{"formula": "H* on Ir(111) with 13.6 pre-adsorbed F* per nm²", "case": "A = 1.03 nm²", "xc": "rev-vdW-DF2", "minimum bond length from adsorbed-species hydrogen to surface iridium [Å]": 1.60}
{"formula": "gas-phase reaction SiMe3(NC4H8) → SiMe3 + NC4H8", "case": "NC4H8: pyrrolidino", "xc": "r2SCAN-D4//PBE0-D3(BJ)", "remark": "not checked against measurements", "BDE at 298 K [kJ mol⁻¹]": 355.1}
{"formula": "the Σ7 (21-30)[0001] symmetric tilt grain boundary in hcp Hf", "xc": "GGA-PBEsol", "remark": "not checked against measurements; the work of separation may be too high; may not be converged; may depend on the cell's size", "work of separation of the interface [J/m²]": 3.57}
{"formula": "(Zn, Si)-codoped w-AlN with Zn on 8.33% and Si on 8.33% of cation sites", "case": "(0001) film, +1% biaxial strain, one Al₄₀Zn₄Si₄N₄₈ SQS", "xc": "GGA-PBEsol", "remark": "not checked against measurements", "static dielectric constant in the c-plane, strain-clamped": 8.86, "static dielectric constant along c at fixed strain": 10.46}
{"formula": "one calcium atom on a free-standing, defect-free hexagonal BN monolayer", "xc": "r2SCAN+rVV10", "remark": "not checked against measurements", "activation energy for penetration of the sheet from the site where it lands [eV]": 7.73}
{"formula": "reaction Rh(cod)(Cp)* → Rh(cyclo[CH2CH2CHCHCH2CHCHCH])(Cp)* + H* on Rh(111) precovered with 5.7 NH per nm²", "case": "1.57 nm² cell, cod: 1,5-cyclooctadiene", "xc": "RPBE//rev-vdW-DF2", "remark": "it binds differently on the clean surface", "coverage-induced shift of the transition-state energy from its clean-surface value, both relative to the gas phase [eV]": 1.10}
{"formula": "the gas-phase dissociative electron attachment e⁻ + FeBr(CO) → Fe(CO) + Br⁻", "xc": "PBE0-D3(BJ)//ωB97X-D3(BJ)", "remark": "not checked against measurements; a ground state's spin is unsure", "thermochemical threshold at 0 K [eV]": 1.02}
{"formula": "A-type lanthanum oxide", "case": "Oᵢ, charge +1, spin 1/2, about Ci symmetry, nucleus: La with 7 O at 2.36 to 2.73 Å, 4.73 Å from the atom with the most spin, mean of 2 alike", "xc": "DD-PBE0 on HSE06 geometries", "remark": "this charge is never the stable one", "integrated spin magnetization in the atom's Voronoi volume [electrons]": 0.000}
{"formula": "scission of surface-bound OC(O)C(O)CC(O)O into surface-bound CC(O)C(O)O and CO₂ on Cu(111)", "xc": "rev-vdW-DF2", "remark": "not checked against measurements", "energy of reaction with all species adsorbed separately [eV]": 0.20}
{"formula": "orthorhombic disilicon dinitride oxide", "sg": "No. 36", "case": "O_{N}–V_{N} complex, charge -1, spin 1/2, about C1 symmetry, nucleus: O with 2 Si at 1.63 to 1.65 Å, part of the defect, 2.59 Å from the atom with the most spin", "xc": "r2SCAN on HSE06 geometries", "¹⁷O CQ [MHz]": -4.93, "integrated spin magnetization in the atom's Voronoi volume [electrons]": 0.024}
{"formula": "RuAl", "sg": "Pm-3m", "case": "Ge on Al's site, rich limits set by the pure elements or spontaneous vacancies, ignoring other compounds", "xc": "optB86b-vdW on r2SCAN geometries", "remark": "not checked against measurements", "defect formation energy of dissolved Ge, Ru-rich chemical potentials, bulk Ge reference [eV]": -0.81, "defect formation energy of dissolved Ge, Al-rich chemical potentials, bulk Ge reference [eV]": 0.45}
{"formula": "one NO molecule on free-standing monolayer h-BN with a triangular nine-atom hole (six B and three N) whose 9 rim atoms each carry one H", "case": "in its physisorption well on the way in", "xc": "rev-vdW-DF2 on r2SCAN+rVV10 geometries", "total magnetization [μB]": 1}
{"formula": "gaseous Sn(OMe)2", "case": "name: dimethoxotin", "xc": "binary-encounter-Bethe (BEB) theory on Hartree-Fock orbitals with an ωB97M-V threshold", "remark": "not checked against measurements", "maximum of the total ionization cross section σ_ion(E) for electron collisions [Å²]": 12.4, "electron energy at the ionization cross section maximum [eV]": 78}
{"formula": "amorphous InGaZnO₄ generated with a cooling rate of 270 K/ps", "case": "O atom (bonded to 1 Ga and 3 Zn; to 1 Ga and 2 Zn without the defect; 3.05 Å from the defect) at interstitial H (charge +1; as a hydroxyl; nearest metals Zn at 2.3 Å, Zn at 2.4 Å, Ga at 2.5 Å, Ga at 2.8 Å and In at 3.2 Å)", "xc": "r²SCAN", "remark": "such values missed their lab check; a learned potential made the glass", "C_Q(¹⁷O) [MHz]": -3.11, "EFG asymmetry parameter η": 0.68}
{"formula": "orthorhombic Cu1 Ge4 Hf2", "sg": "No. 63", "case": "DFT-r2SCAN optimised structure, c0 < a0 < b0", "xc": "LAK", "(ρ₀λ)_a, constant mean free path [×10⁻¹⁶ Ω m²]": 16.7, "(ρ₀λ)_b, constant mean free path [×10⁻¹⁶ Ω m²]": 46.4, "ρ₀λ product along c (constant mean free path approximation) [×10⁻¹⁶ Ω m²]": 19.6, "ρλ product (constant mean free path, from the direction-averaged conductivity) [×10⁻¹⁶ Ω m²]": 22.6}
{"formula": "indium gallium oxide (amorphous, 1 In per 1 Ga)", "case": "In atom (neighbours O at 2.03, 2.06, 2.15, 2.17 and 2.21 Å; nearest metal Ga at 3.17 Å), quenched, defect-free, sample ID 1", "xc": "r²SCAN", "remark": "not checked against measurements; a learned potential made the glass", "initial-state ΔBE(In 1s) vs. the In mean in the defect-free film [eV]": -0.09}
{"formula": "alpha-Al2O3", "sg": "R-3c", "case": "Mo on Al's site, charge +3", "xc": "r²SCAN", "Mo displacement from the ideal lattice site [Å]": 0.02}
{"formula": "gaseous c-C4H2F4", "case": "name: 3,3,4,4-tetrafluorocyclobutene", "xc": "PBE0-D3(BJ)//ωB97X-D3(BJ)", "ionisation energy (vertical) [eV]": 11.68}
{"formula": "gallium zinc oxide (amorphous, 1 Ga per 1 Zn)", "case": "O atom (neighbours Ga at 1.91 Å (which has 4 O), Ga at 1.91 Å (4 O), Zn at 2.01 Å (3 O), Zn at 2.14 Å (4 O); 2.68 Å from the defect) at an O vacancy holding one H (charge +1; as H on metal; the missing O was bonded to 1 Ga and 3 Zn; nearest metals Zn at 1.7 Å, Zn at 1.8 Å, Zn at 2.6 Å, Ga at 3.2 Å and Ga at 3.2 Å)", "xc": "r2SCAN ΔSCF", "remark": "not checked against measurements; a learned potential made the glass; includes a lasting rearrangement of the glass; without the cell's charged background, about 0.2 eV higher per unit of positive charge", "O 1s binding energy relative to the average for oxygen in the defect-free film [eV]": 0.80}
{"formula": "SiMe3(NHSiMe3) adsorbed on bare Ta(110)", "case": "adsorbed as the whole molecule, 0.81 per square nanometre", "xc": "vdW-DF2", "remark": "the same calculation in r2SCAN+rVV10 missed its lab check", "energy of adsorption, negative when adsorption is favorable [eV]": -0.50}
{"formula": "regular Al-O bonding site near the all-amorphous interface of Al₂O₃ on InGaZnO₄", "case": "0.1 Å into the amorphous InGaZnO4 from interface 1, total charge 0, reaction: Al-O + H2 → Al-H + H-O", "xc": "r2SCAN+rVV10", "remark": "one path at one site in one model; the bonds that change differ from those named; a doubtful saddle; no saddle lies above both ends; not checked against measurements", "activation energy of the forward reaction [eV]": 1.67, "activation energy of the reverse reaction [eV]": 0.00}
{"formula": "gaseous [ZnF2]2", "case": "name: zinc difluoride dimer", "xc": "ωB97M-V//ωB97X-D3(BJ)", "F(2p) character of the hole left by vertical ionisation [%]": 90, "Zn(3d) character of the hole left by vertical ionisation [%]": 10, "r_rms of the orbital vacated on vertical ionisation [Å]": 3.0}
{"formula": "rhombohedral (R3m) InGaZnO₄ in which 6.25% of the Zn is replaced by Si ([Si] = 7.7×10²⁰ cm⁻³)", "case": "Ga and Zn ordered into separate layers, periodic C1h impurity centers in the neutral charge state, lattice vectors from r2SCAN before doping, SOC off", "xc": "r²SCAN", "remark": "not checked against measurements", "ratio of free-electron concentration to dopant concentration": 2}
{"formula": "the reaction SiCl* → Cl* + Si* on Si-terminated TiSi(210) (axes b < c < a)", "xc": "optB88-vdW//rev-vdW-DF2", "remark": "the same calculation in rev-vdW-DF2 missed its lab check", "activation energy (Ea) relative to the adsorbed reactant state [eV]": 0.14}